Simulation summary

amorphous In-Ga oxide (In:Ga = 2:1), In atom (bonded to 5 O; 3.51 Å from the defect) at two interstitial H from a split H2 (charge 0; as one H on metal and a hydroxyl; the metals nearest to either H are In at 1.8 Å, Ga at 2.6 Å, In at 2.7 Å, In at 2.7 Å and In at 2.8 Å) by r2SCAN (remark: not checked against measurements; a learned potential made the glass; with the core hole its sign may differ) => initial-state In 1s binding-energy shift (relative to its element's mean in the defect-free film) -0.04 eV, initial-state In 1s binding-energy shift (relative to the same atom without the defect) -0.01 eV
amorphous oxide of In and Ga in the atomic ratio 1:2, In atom (bonded to 6 O; to 5 O without the defect; 2.84 Å from the defect) at an O vacancy (charge +2; the missing O was bonded to 3 Ga; nearest metals Ga at 1.9 Å, Ga at 2.2 Å, Ga at 2.6 Å, In at 2.8 Å and Ga at 3.1 Å) by r2SCAN (remark: not checked against measurements; a learned potential made the glass; includes a lasting rearrangement of the glass; without the cell's charged background, about 0.2 eV higher per unit of positive charge; with the core hole its sign may differ) => initial-state In 1s binding-energy shift (relative to its element's mean in the defect-free film) 0.25 eV, initial-state In 1s binding-energy shift (relative to the same atom without the defect) 0.24 eV
amorphous mixed oxide of indium, gallium and zinc in the atomic proportions 3:2:1, In atom (bonded to 6 O; 3.66 Å from the defect) at an O vacancy (charge 0; the missing O was bonded to 1 In, 2 Ga and 1 Zn; nearest metals Ga at 1.8 Å, In at 1.8 Å, Zn at 2.5 Å, Ga at 2.5 Å and Ga at 3.5 Å) by r2SCAN (remark: not checked against measurements; a learned potential made the glass; with the core hole its sign may differ) => initial-state In 1s binding-energy shift (relative to its element's mean in the defect-free film) 0.64 eV, initial-state In 1s binding-energy shift (relative to the same atom without the defect) 0.13 eV
amorphous mixed oxide of indium, gallium and zinc in the atomic proportions 5:1:6, In atom (bonded to 5 O; 3.92 Å from the defect) at interstitial H (charge +1; as a hydroxyl; nearest metals Zn at 2.4 Å, Zn at 2.4 Å, In at 2.6 Å, Ga at 2.7 Å and In at 2.9 Å) by r2SCAN (remark: not checked against measurements; a learned potential made the glass; without the cell's charged background, about 0.2 eV higher per unit of positive charge; with the core hole its sign may differ) => initial-state In 1s binding-energy shift (relative to its element's mean in the defect-free film) 0.20 eV, initial-state In 1s binding-energy shift (relative to the same atom without the defect) 0.22 eV
In₂O₃ in the amorphous phase, In atom (bonded to 6 O; 2.60 Å from the defect) at interstitial H (charge -1; as a hydroxyl; nearest metals In at 2.5 Å, In at 2.6 Å, In at 2.8 Å, In at 2.9 Å and In at 3.3 Å) by r2SCAN (remark: not checked against measurements; a learned potential made the glass; it may ionize in a larger cell; metals trap two of the electrons, and in HSE06 such forms are almost never as stable as charge +1; without the cell's charged background, about 0.2 eV higher per unit of positive charge; with the core hole its sign may differ) => initial-state In 1s binding-energy shift (relative to its element's mean in the defect-free film) -0.51 eV, initial-state In 1s binding-energy shift (relative to the same atom without the defect) -0.14 eV
amorphous oxide of In and Ga in the atomic ratio 1:1, In atom (bonded to 6 O; to 5 O without the defect; 3.83 Å from the defect) at an O vacancy (charge +2; the missing O was bonded to 3 In; nearest metals In at 2.7 Å, In at 2.7 Å, Ga at 2.8 Å, In at 2.9 Å and In at 3.2 Å) by r2SCAN (remark: not checked against measurements; a learned potential made the glass; without the cell's charged background, about 0.2 eV higher per unit of positive charge; with the core hole its sign may differ) => initial-state In 1s binding-energy shift (relative to its element's mean in the defect-free film) -0.37 eV, initial-state In 1s binding-energy shift (relative to the same atom without the defect) 0.04 eV
amorphous In-Ga-Zn oxide (In:Ga:Zn = 4:1:1), In atom (bonded to 4 O; to 5 O without the defect; 3.33 Å from the defect) at interstitial H (charge -1; as a hydroxyl; nearest metals In at 2.5 Å, In at 2.7 Å, In at 2.8 Å, In at 3.2 Å and In at 3.3 Å) by r2SCAN (remark: not checked against measurements; a learned potential made the glass; metals trap two of the electrons, and in HSE06 such forms are almost never as stable as charge +1; includes a lasting rearrangement of the glass; without the cell's charged background, about 0.2 eV higher per unit of positive charge; with the core hole its sign may differ) => initial-state In 1s binding-energy shift (relative to its element's mean in the defect-free film) 0.53 eV, initial-state In 1s binding-energy shift (relative to the same atom without the defect) 0.69 eV
amorphous oxide of In and Zn in the atomic ratio 5:1, In atom (neighbours O at 1.99, 2.02, 2.07 and 2.08 Å; nearest metal In at 3.25 Å; 2.17 Å from the defect) at an O vacancy (charge +2; the missing O was bonded to 3 In; nearest metals In at 1.9 Å, In at 2.0 Å, In at 2.2 Å, In at 3.7 Å and In at 3.9 Å) by r2SCAN (remark: not checked against measurements; a learned potential made the glass; without the cell's charged background, about 0.2 eV higher per unit of positive charge; with the core hole its sign may differ) => initial-state In 1s binding-energy shift (relative to its element's mean in the defect-free film) 0.43 eV, initial-state In 1s binding-energy shift (relative to the same atom without the defect) 0.76 eV
amorphous mixed oxide of indium, gallium and zinc in the atomic proportions 2:3:1, In atom (bonded to 5 O and 1 H; to 6 O without the defect; 2.31 Å from the defect) at an O vacancy holding one H (charge +1; as H on metal; the missing O was bonded to 2 In and 2 Ga; nearest metals Ga at 1.9 Å, In at 2.3 Å, Ga at 2.5 Å, In at 2.8 Å and Ga at 3.6 Å) by r2SCAN (remark: not checked against measurements; a learned potential made the glass; without the cell's charged background, about 0.2 eV higher per unit of positive charge; with the core hole its sign may differ) => initial-state In 1s binding-energy shift (relative to its element's mean in the defect-free film) 0.45 eV, initial-state In 1s binding-energy shift (relative to the same atom without the defect) 0.55 eV
amorphous oxide of In and Ga in the atomic ratio 1:5, In atom (bonded to 6 O; 3.79 Å from the defect) at an O vacancy holding two H (charge 0; as two H on metals; the missing O was bonded to 1 In and 2 Ga; nearest metals Ga at 1.6 Å, Ga at 2.1 Å, In at 2.4 Å, Ga at 3.2 Å and Ga at 3.6 Å) by r2SCAN (remark: not checked against measurements; a learned potential made the glass; with the core hole its sign may differ) => initial-state In 1s binding-energy shift (relative to its element's mean in the defect-free film) 0.11 eV, initial-state In 1s binding-energy shift (relative to the same atom without the defect) -0.06 eV
amorphous mixed oxide of indium, gallium and zinc in the atomic proportions 2:1:3, In atom (bonded to 6 O; 3.70 Å from the defect) at an O vacancy (charge +2; the missing O was bonded to 2 Ga and 2 Zn; nearest metals Ga at 2.1 Å, Zn at 2.2 Å, Zn at 2.4 Å, Ga at 2.4 Å and Zn at 3.2 Å) by r2SCAN (remark: not checked against measurements; a learned potential made the glass; without the cell's charged background, about 0.2 eV higher per unit of positive charge; with the core hole its sign may differ) => initial-state In 1s binding-energy shift (relative to its element's mean in the defect-free film) 0.27 eV, initial-state In 1s binding-energy shift (relative to the same atom without the defect) 0.04 eV
amorphous oxide of In and Zn in the atomic ratio 2:1, In atom (bonded to 6 O; 3.82 Å from the defect) at an O vacancy holding one H (charge -1; as H on metal; the missing O was bonded to 3 In; nearest metals In at 1.9 Å, In at 2.0 Å, In at 2.7 Å, Zn at 3.0 Å and Zn at 3.1 Å) by r2SCAN (remark: not checked against measurements; a learned potential made the glass; it may ionize in a larger cell; metals trap two of the electrons, and in HSE06 such forms are almost never as stable as charge +1; without the cell's charged background, about 0.2 eV higher per unit of positive charge; with the core hole its sign may differ) => initial-state In 1s binding-energy shift (relative to its element's mean in the defect-free film) 0.22 eV, initial-state In 1s binding-energy shift (relative to the same atom without the defect) 0.05 eV